Simulation summary

formula	theory	remark	bond cleavage energy at 0 K [eV]
AlCl + NiPr2 dissociation channel of the isolated AlCl(NiPr2) molecule	B2GP-PLYP-D3(BJ)//ωB97X-D3(BJ)	not checked against measurements	1.91